Simulation summary

| formula | space group | system | functional | remark | surface energy per unit area [J/m^2] |
|---|---|---|---|---|---|
| Ta3Nb3Pt2 | R32 | (10-10) surface, 4.2 Å film | GGA-PBEsol | - | 2.83 |
| HfTiCu(110) slab | I4mm, No. 107 | 4.3 Å film | PET-OMat-S (machine-learned potential) | - | 1.70 |
| ZrTa₅C₆(010) slab | Cmmm, No. 65 | 13.4 Å film | PET-MAD-S 1.6 (machine-learned potential) | - | 1.58 |
| CoPtCu₂(100) slab | I-4m2, No. 119 | 7.4 Å film | EAM (force field) | - | 2.21 |
| CaAg₂Ga(10-10) slab | R-3m, No. 166 | 5.2 Å film | GGA-PBEsol | - | 0.76 |
| SrAuSbSe₃(010) slab | P2₁/m, No. 11 | 4.0 Å film | r²SCAN | doubtful: it includes the strain energy of another functional's geometry | 0.31 |
| Mg₈Pt₂Ni(110) slab | C2/m, No. 12 | 4.3 Å film | WC | doubtful: it includes the strain energy of another functional's geometry | 1.17 |
| In₂SnBr₂I₂(010) slab | C2/m, No. 12 | 10.8 Å film | PET-OMat-S (machine-learned potential) | - | 0.14 |
| RuNi₂Cu₂(10-11) slab | R-3m, No. 166 | 4.4 Å film | r²SCAN+SOC | doubtful: it includes the strain energy of another functional's geometry | 2.35 |
| AuAg(001) slab | Pmma, No. 51 | 20.0 Å film | vdW-DF-cx | doubtful: it includes the strain energy of another functional's geometry | 1.40 |
| HfNbCS(11-20) slab | P-6m2, No. 187 | 6.6 Å film | r²SCAN | - | 2.24 |
| CaGeO₃(11-20) slab | R-3, No. 148 | 10.3 Å film | r²SCAN | - | 0.86 |
| Na₄LiI₅(100) slab | Immm, No. 71 | 4.4 Å film | optB88-vdW | doubtful: it includes the strain energy of another functional's geometry | 0.31 |
| LiNd₂O₃H(010) slab | Immm, No. 71 | 5.5 Å film | PET-OMat-S (machine-learned potential) | - | 1.22 |
| BaCuCrAs₂(100) slab | I-4m2, No. 119 | 6.1 Å film | PET-OMat-S (machine-learned potential) | doubtful: the cells may differ in a second way, such as a distortion that only some of them made, so their differences needn't come from the stated change | 0.81 |
| ScIrCoGa(110) slab | F-43m, No. 216 | 8.6 Å film | PET-OMat-S (machine-learned potential) | - | 1.59 |
| Y₂PtAg(110) slab | P4/mmm, No. 123 | 7.4 Å film | r²SCAN | - | 1.07 |
| Ba₂SnTe₃(001) slab | C2/c, No. 15 | 4.5 Å film | r²SCAN+SOC | doubtful: it includes the strain energy of another functional's geometry | 0.40 |
| Mo₃InS₃(0001) slab | P6₃/m, No. 176 | 11.1 Å film | SCAN+rVV10 | doubtful: it includes the strain energy of another functional's geometry | 1.15 |
| SrZnGa2 | Cmcm | (110) surface, 8.5 Å film | GGA-PBEsol | - | 0.82 |
| face-centered cubic Ru(110) slab | - | 4.0 Å film | GGA-PBEsol | - | 3.21 |
| Ta₂WMoC₄(11-20) slab | P3m1, No. 156 | 4.4 Å film | MACE-MPA-0 (machine-learned potential) | - | 2.83 |
| FePd3 | I4/mmm | (100) surface, 7.7 Å film | WC | doubtful: it includes the strain energy of another functional's geometry | 1.99 |
| CaNiSi₃(100) slab | I4mm, No. 107 | 6.1 Å film | LDA | doubtful: it includes the strain energy of another functional's geometry | 1.39 |
| TiTa₂NbMo₄(11-20) slab | R-3m, No. 166 | 4.5 Å film | HSE12 | doubtful: it includes the strain energy of another functional's geometry | 2.93 |
| La2CoAg | P21/m | (010) surface, 6.7 Å film | PET-OMat-S (machine-learned potential) | - | 0.58 |
| NiAu₄Cu₅(110) slab | P4/mmm, No. 123 | 6.2 Å film | optPBE-vdW | doubtful: it includes the strain energy of another functional's geometry | 1.28 |
| AuCoS2 | P63/mmc | (11-20) surface, 6.6 Å film | r²SCAN | - | 0.88 |
| Ag₄In₅(100) slab | C2/m, No. 12 | 10.0 Å film | PET-OMat-S (machine-learned potential) | - | 0.45 |
| Y₂Co₂Zn(100) slab | Immm, No. 71 | 4.0 Å film | N12 | doubtful: it includes the strain energy of another functional's geometry | 1.46 |
| Ru₄PdSi₅(110) slab | P4/mmm, No. 123 | 8.2 Å film | PET-OMat-S (machine-learned potential) | - | 1.16 |
| Cs₂PdHgCl₆(100) slab | I4/mmm, No. 139 | 14.8 Å film | r²SCAN+SOC | doubtful: it includes the strain energy of another functional's geometry | 0.18 |